Calculated properties

orthorhombic W2MoSi6 [C222, No. 21], under biaxial strain of +0.8% in the (100) plane | DFT (PBE) | energy relative to the unstrained cell: 2.600 meV/atom | mean in-plane stress, positive in tension: 3.847 GPa
monoclinic SnSi2O6 [C2, No. 5], +2% strain applied along the [001] axis | MACE-MPA-0 (machine-learned potential) | energy relative to the unstrained cell: 1.214 meV/atom | uniaxial stress, positive in tension: 1.323 GPa
trigonal MgZnO2 [P3m1, No. 156], under biaxial strain of +3% in the (0001) plane | PET-OMat-S (machine-learned potential) | energy relative to the unstrained cell: 11.95 meV/atom | mean in-plane stress, positive in tension: 4.788 GPa
marcasite-type osmium diphosphide, +1% strain applied along the [100] axis | DFT (PBEsol) | energy relative to the unstrained cell: 1.572 meV/atom | uniaxial stress, positive in tension: 3.497 GPa
tetragonal Y2AuCuSb4 [P-4m2, No. 115], under biaxial strain of +1% in the (001) plane | PET-MAD-S 1.6 (machine-learned potential) | energy relative to the unstrained cell: 1.211 meV/atom | mean in-plane stress, positive in tension: 0.820 GPa
monoclinic IrRh2Al3 [C2/m, No. 12], under biaxial strain of -2.4% in the (001) plane | DFT (PBEsol) (remark: doubtful) | energy relative to the unstrained cell: 22.41 meV/atom
CuGaTi2O6 [R3], +1.6% uniaxial strain along [1-100] | SevenNet-0 (machine-learned potential) | energy relative to the unstrained cell: 1.460 meV/atom | uniaxial stress, positive in tension: 2.750 GPa
ScPb2TaO6 [Pmm2], -0.5% biaxial strain in the (001) plane | MACE-MPA-0 (machine-learned potential) | energy relative to the unstrained cell: 0.473 meV/atom | mean in-plane stress, positive in tension: -1.060 GPa
tetragonal ZrSnSe4 [I-4, No. 82], (110) in-plane biaxial strain of +4.5%, no out-of-plane cell relaxation | DFT (PBEsol) | energy relative to the unstrained cell: 11.75 meV/atom | mean in-plane stress, positive in tension: 1.386 GPa
stannite Cu2CdSnS4 [I-42m], +2.4% biaxial strain in the (001) plane, other dimensions held | PBE+D3 | energy relative to the unstrained cell: 11.87 meV/atom | mean in-plane stress, positive in tension: 3.413 GPa
Nb3CN2 [C2/m], +3.6% uniaxial strain along [001], other dimensions held | PET-MAD-S 1.6 (machine-learned potential) | energy relative to the unstrained cell: 17.83 meV/atom | uniaxial stress, positive in tension: 14.00 GPa
La2Ni2Ga3Al [Amm2], +3% biaxial strain in the (010) plane | MACE-MPA-0 (machine-learned potential) | energy relative to the unstrained cell: 16.59 meV/atom | mean in-plane stress, positive in tension: 4.138 GPa
rhombohedral In2PAs [R3m, No. 160], (0001) in-plane biaxial strain of +2.4%, no out-of-plane cell relaxation | PW91 (remark: doubtful: it includes the strain energy of another functional's geometry) | energy relative to the unstrained cell: 15.38 meV/atom
trigonal ZrSnO4 [P-3m1, No. 164], (0001) in-plane biaxial strain of +1.5%, no out-of-plane cell relaxation | DFT-LDA | energy relative to the unstrained cell: 7.786 meV/atom | mean in-plane stress, positive in tension: 6.204 GPa
orthorhombic Sr2PdO3 [Immm, No. 71], under biaxial strain of +1.5% in the (100) plane | DFT (PBEsol) | energy relative to the unstrained cell: 5.876 meV/atom | mean in-plane stress, positive in tension: 4.396 GPa
Ga2SeS, isolated sheet, in-plane strain: +1%, biaxial | DFT-LDA | energy relative to the unstrained cell: 1.602 meV/atom | mean in-plane stress, positive in tension: 1.032 N/m
K2BaSi4 [Ima2], +0.75% biaxial strain in the (001) plane | CHGNet 0.3.0 (machine-learned potential) (remark: doubtful: it relaxed to a cell whose proportions differ from the given one's by over 8%) | energy relative to the unstrained cell: 0.292 meV/atom | mean in-plane stress, positive in tension: 0.192 GPa
Cs2SnGeI6 [P4/m], -1% uniaxial strain along [100] | DFT (PBEsol) | energy relative to the unstrained cell: 0.256 meV/atom | uniaxial stress, positive in tension: -0.182 GPa
Sc2Ge2Se5, isolated sheet, in-plane strain: +1%, biaxial | DFT-LDA | energy relative to the unstrained cell: 1.343 meV/atom | mean in-plane stress, positive in tension: 1.750 N/m
tetragonal RbZn4As3 [P4/mmm, No. 123], under biaxial strain of +1.5% in the (001) plane | DFT (PBE) | energy relative to the unstrained cell: 2.585 meV/atom | mean in-plane stress, positive in tension: 1.135 GPa
Na6PBi [P-6m2], +0.75% biaxial strain in the (0001) plane | DFT (r2SCAN) | energy relative to the unstrained cell: 3.380 meV/atom | mean in-plane stress, positive in tension: 0.445 GPa
15R-carborundum, under biaxial strain of +1.2% in the (0001) plane | PET-OMAD-S+D3(BJ) (machine-learned potential) | energy relative to the unstrained cell: 5.272 meV/atom | mean in-plane stress, positive in tension: 6.752 GPa
monoclinic Si4C3Ge [Cm, No. 8], +1% strain applied along the [001] axis | PET-OMAD-S (machine-learned potential) | energy relative to the unstrained cell: 1.174 meV/atom | uniaxial stress, positive in tension: 2.783 GPa
beta-trisilicon tetranitride, under biaxial strain of -2% in the (10-10) plane | DFT (PBEsol) (remark: doubtful) | energy relative to the unstrained cell: 12.92 meV/atom